First-principles data

- Pb2ZrRuO6 (I4/m): GGA-PBE net moment 0.20 μB/atom
- MoSeTe (P6_3mc): optB88-vdW bulk modulus 43 GPa
- ZrTaNb2N4 (P-6m2), uniaxial [0001] strain of -3%: GGA-PBEsol volume 10.5 Å³/atom
- InSn (P6_3/mmc): AM05 (remark: doubtful) mean Fermi velocity 10.66 10⁵ m/s, energy relative to the C222 structure 65.34 meV/atom
- La3TiAl2O9 (P4/mmm), uniaxial [110] strain of +2%: GGA-PBE net moment 0.05 μB/atom
- In5N2P2As (I-4m2): GGA-PBEsol energy of formation 0.02 eV/atom
- CuGaPCl (R3m), uniaxial [0001] strain of +1.5%: GGA-PBE volume 21.2 Å³/atom
- Pb2HfTiO6 (Pmm2), (001) in-plane biaxial strain of -3%: GGA-PBE energy relative to the unstrained cell 8.095 meV/atom, mean in-plane stress, positive in tension -2.370 GPa
- Ca2NiWO6 (Fm-3m): GGA-PBEsol (remark: doubtful) mean electron mass 0.64 m_e
- CoZnO2 (P-6m2): MACE-MPA-0 (machine-learned potential) elastic constant C44 51.70 GPa, Poisson's ratio (Hill average) 0.352, longitudinal speed of sound in a polycrystal 5.563 km/s, transverse speed of sound in a polycrystal 2.659 km/s, elastic Debye temperature 390.9 K
- SiGe5N8 (Pm): PET-OMat-S (machine-learned potential) (remark: without LO-TO splitting) top optical phonon 909 cm-1
- hcp lithium (P6_3/mmc), shear strain of +5.4% between the [11-20] and [1-100] directions: RPBE lowest optical phonon at the zone centre (negative if imaginary) 107.6 cm⁻¹
- BeZnO2 (Pmn2_1), -3% biaxial strain in (001), no Poisson relaxation: GGA-PBE mean distance to the nearest neighbour 1.699 Å, shortest distance from Be to its first shell of neighbours 1.584 Å, longest distance from Be to its first shell of neighbours 1.707 Å
- RuCuAl2 (Cmmm), -1.5% biaxial strain in the (100) plane: GGA-PBEsol longest distance from Ru to its first shell of neighbours 3.008 Å, strain normal to the (100) plane 1.990 %
- niobium pentoxide (Pbam): MACE-MPA-0 (machine-learned potential) energy of formation -2.66 eV/atom; vs measured: Nb2O5 (α, P2/m): formation enthalpy -1899.5 kJ/mol (298 K)
- Ga8Se7S (P3m1): PBE+D3(BJ) theoretical band gap 0.80 eV